DFT results

| compound | symmetry | case | functional | remark | result |
|---|---|---|---|---|---|
| GaSb | F-43m | interstitial H at the Ga core of the 30° Shockley partial, Burgers vector 1/6⟨112⟩, line along ⟨110⟩, glide plane (111), core structure: glide set, with its core atoms paired along the line, one defect per 17.3 Å of line | r²SCAN | this method missed its lab check in Si; includes the potential of a charged line, which depends on the cell | binding energy to the dislocation (positive = attractive) at a Fermi level 0.09 eV above the VBM 1.31 eV; binding energy to the dislocation (positive = attractive) at a Fermi level 0.36 eV above the VBM 1.20 eV |
| hexagonal gallium mononitride (GaN) | P63mc, no. 186 | calcium on the gallium sublattice at a threading edge dislocation with b = 1/3⟨11-20⟩, Burgers vector 1/3⟨11-20⟩, line along [0001], glide plane (1-100), core structure: 5/7 ring, one defect per 10.4 Å of line | r²SCAN | this method missed its lab check in Si | binding energy to the dislocation (positive = attractive) at a Fermi level 1.14 eV above the VBM 2.16 eV; binding energy to the dislocation (positive = attractive) at a Fermi level 1.99 eV above the VBM 2.03 eV |
| ZnTe | F-43m | Cd on Zn's site at the Zn core of the 30° Shockley partial, Burgers vector 1/6⟨112⟩, line along ⟨110⟩, glide plane (111), core structure: glide set, unreconstructed, one defect per 17.3 Å of line | dielectric-dependent r2SCAN hybrid on r2SCAN geometries | the same calculation in r2SCAN missed its lab check in Si | Eb to the dislocation (q = 0, Eb > 0 attractive) 0.11 eV |
| Ge | Fd-3m | Al on Ge's site at the 90° Shockley partial, Burgers vector 1/6⟨112⟩, line along ⟨110⟩, glide plane (111), core structure: glide set, with the single-period reconstruction, one defect per 16.1 Å of line | dielectric-dependent r2SCAN hybrid on r2SCAN geometries | the same calculation in r2SCAN missed its lab check in Si; an electronic state is unsure | Eb to the dislocation (q = -1, Eb > 0 attractive) 0.31 eV |
| cubic indium monophosphide (InP) | F-43m, no. 216 | Bi substituting for P at the In core of a 90° Shockley partial, Burgers vector 1/6⟨112⟩, line along ⟨110⟩, glide plane (111), core structure: glide set, with the double-period reconstruction, one defect per 16.7 Å of line | r²SCAN | this method missed its lab check in Si; the core shifts or is rebuilt, so it depends on the defects' spacing; includes the potential of a charged line, which depends on the cell | E_bind to the dislocation, positive when bound, EF at 64% of Eg from the valence band maximum, q_core = +2 and q_bulk = 0 0.87 eV |
| cubic elemental silicon (Si) | Fd-3m, no. 227 | Si_i at the Frank partial (vacancy type), Burgers vector 1/3⟨111⟩, line along ⟨110⟩, fault plane (111), core structure: 5/7 ring, with every atom fourfold, one defect per 15.4 Å of line | r²SCAN | this method missed its lab check; may include the metastable core's own relaxation | binding energy to the dislocation (positive = attractive) at a Fermi level 0.15 eV above the VBM 2.34 eV; binding energy to the dislocation (positive = attractive) at a Fermi level 0.54 eV above the VBM 2.93 eV |
| hexagonal carborundum (SiC) | P63mc, no. 186 | F interstitial at the C-core 30° basal Shockley partial dislocation, 4H polytype, Burgers vector 1/3⟨1-100⟩, line along ⟨11-20⟩, glide plane (0001), core structure: glide set, with its core atoms paired along the line, one defect per 12.3 Å of line | HSE06 on r2SCAN geometries | the same calculation in r2SCAN missed its lab check in Si | Eb to the dislocation (q = -1, Eb > 0 attractive) 3.58 eV; Eb to the dislocation (q = +1, Eb > 0 attractive) 3.33 eV |
| cubic elemental tantalum (Ta) | Im-3m, no. 229 | Ag solute substituting for Ta at the 71° mixed dislocation with Burgers vector 1/2⟨111⟩, b = 1/2⟨111⟩, ξ ∥ ⟨111⟩, (110) glide plane, defect repeated periodically every 8.5 Å along the line | RPBE on PBEsol geometries | the same calculation in r2SCAN missed its lab check | dislocation binding energy Eb (Eb > 0 means attraction) 0.19 eV |